Computed values

compound; symmetry; case; functional; remark; result; experiment
Ba2AlNbO6; P63/mmc; (11-22) surface; r²SCAN; -; surface energy 1.22 J/m2; -
S1 Se2; C2; -; r2SCAN+rVV10; -; bulk modulus 19 GPa; -
Hg3 N4 Ti6; P6_3/mmc; -; r²SCAN; -; volume 13.3 Å³/atom; -
N2 Sc1 Ti1; R-3m; neutral nitrogen-site vacancy (V_N), nitrogen-rich environment; r²SCAN; -; formation energy 3.82 eV; -
M-fergusonite thulium orthoniobate; -; -; r²SCAN; -; "density 7.60 g/cm³; energy above competing phases -102 meV/atom"; -
Ca2Cu2Ga; Immm; -; PBEsol; -; "shear modulus 29 GPa; Young's modulus 73 GPa"; -
Ag2 Cs1 O4 V1; I-42m; -; r2SCAN+rVV10; -; volume 16.4 Å³/atom; -
La2 N6 Ta2 Th1; I4/mmm; -; r²SCAN; -; volume 15.0 Å³/atom; -
NiAs-type molybdenum mononitride; -; -; r²SCAN; -; net magnetic moment 0.00 μB/atom; -
Cu1 Fr3 K2 Sb2; R-3m; -; r2SCAN+rVV10; -; "density 5.40 g/cm³; energy above competing phases 0 meV/atom"; -
Cs3 N8 Si2 W2; Pmm2; -; r²SCAN; the magnetic order is undecided; net magnetic moment 0.07 μB/atom; -
La4 S3 Te3; Pmc2_1; -; r2SCAN+rVV10; -; "density 5.86 g/cm³; energy above competing phases 49 meV/atom; cohesive energy 5.55 eV/atom"; -
B12 Ba2 Li1 Na1 Se2; C2/m; -; HSE06; -; calculated band gap 0.95 eV; -
Ba2N; P-3m1; -; r2SCAN+rVV10; -; "barrier to sliding 0.14 meV/Å²; barrier to sliding, at the harder gap if there are two 0.16 meV/Å²"; -
NaBa3SrSiS4; I-4; -; HSE06; -; calculated band gap 2.06 eV; -
Cu2 P2 Zr1 (0001) surface; P-3m1; slab: large; RPBE; -; "adsorption energy of H by RPBE 0.67 eV; adsorption energy of CO by RPBE -0.47 eV; adsorption energy of H less that of CO by RPBE 1.14 eV"; -
C3 Sc1 Zr3; C2/m; -; r2SCAN+rVV10; -; bulk modulus 159 GPa; -
Bi3Mn3O11; Pn-3; (100) surface; r²SCAN; -; surface energy 0.85 J/m2; -
Hf2Au2N; P-3m1; (0001) surface, slab: large; r²SCAN; -; adsorption energy of F by r2SCAN -0.33 eV; -
bismuth tin oxide (Bi2Sn2O7); P2_12_12_1; -; r²SCAN; -; "shear modulus 61 GPa; Young's modulus 155 GPa"; -
wurtzite magnesium selenide; P6_3mc; -; HSE06; -; "calculated least direct gap 3.68 eV; calculated band gap with spin-orbit coupling 3.56 eV"; "MgSe (zinc blende, F-43m): band gap = 4.05 eV (300 K); MgSe (zincblende, F-43m): band gap = 4.0 eV"
YGeBO5; C2/c; (100) surface; r²SCAN; -; ionization energy 6.48 eV; -
Ba12 Pb1 S28 Zn12 Zr1; I4/m; -; HSEsol; -; net magnetic moment 0.00 μB/atom; -
hafnium pyroarsenate (HfAs2O7); C2; -; r²SCAN; -; calculated least direct gap 4.65 eV; -
Ga4Sb3As; C2; -; r2SCAN+rVV10; -; "density 5.56 g/cm³; energy above competing phases 12 meV/atom; cohesive energy 3.19 eV/atom"; -
AgCo2O4; P2/m; (101) surface; r²SCAN; -; surface energy 0.76 J/m2; -
Hf1 Lu3 O12 V4; P2_1/m; -; r²SCAN; -; "density 8.40 g/cm³; energy above competing phases 28 meV/atom; cohesive energy 6.83 eV/atom; states at Fermi level 0.20 per eV per atom"; -
Hf1 Lu1 N4 Ta1; P2_1/c; -; r²SCAN; -; "density 11.72 g/cm³; energy above competing phases -27 meV/atom; cohesive energy 7.13 eV/atom"; -
Ba3SrSn2RuO10; Cmc21; -; r²SCAN; -; formation energy -2.34 eV/atom; -
Ga1 Ge2 Ir2; P-4c2; -; r²SCAN; -; net magnetic moment 0.00 μB/atom; -
ZrAuGa; P63mc; -; r²SCAN; -; "shear modulus 67 GPa; Young's modulus 171 GPa"; -
Hf2OsAl3; P63/mmc; -; r²SCAN; -; bulk modulus 166 GPa; -